{"formula": "triclinic Zn4AsP7", "sg": "P1", "xc": "DFT (r2SCAN)", "strong-absorption onset (α = 10 μm⁻¹) [eV]": 2.469, "optical reflectivity at a wavelength of 589 nm [%]": 32.81, "index of refraction at 589 nm": 3.677, "optical constant k at λ = 589 nm": 0.125, "index of refraction at 193 nm": 1.861, "optical constant k at λ = 193 nm": 2.654}
{"formula": "Bi2SiO5", "sg": "Cmc21", "xc": "DFT (r2SCAN)", "strong-absorption onset (α = 10 μm⁻¹) [eV]": 4.824, "optical reflectivity at a wavelength of 589 nm [%]": 14.44, "index of refraction at 589 nm": 2.225, "optical constant k at λ = 589 nm": 0.000, "index of refraction at 193 nm": 2.581, "optical constant k at λ = 193 nm": 1.299}
{"formula": "Mg3BN3", "sg": "P4/mmm", "xc": "hybrid DFT (HSE06)", "strong-absorption onset (α = 10 μm⁻¹) [eV]": 4.418, "optical reflectivity at a wavelength of 589 nm [%]": 13.98, "index of refraction at 589 nm": 2.191, "optical constant k at λ = 589 nm": 0.080, "index of refraction at 193 nm": 2.330, "optical constant k at λ = 193 nm": 0.519}
{"formula": "Cs3KH4S2Se2", "sg": "P1", "xc": "DFT (PBEsol)", "strong-absorption onset (α = 10 μm⁻¹) [eV]": 3.710, "optical reflectivity at a wavelength of 589 nm [%]": 10.57, "index of refraction at 589 nm": 1.963, "optical constant k at λ = 589 nm": 0.000, "index of refraction at 193 nm": 2.100, "optical constant k at λ = 193 nm": 0.677}